Calculated properties

zinc tin nitride (Pca2₁) was studied in DFT-LDA (remark: doubtful: it includes the strain energy of another functional's geometry), where its energy relative to the Pna21 order equals 78.63 meV/atom.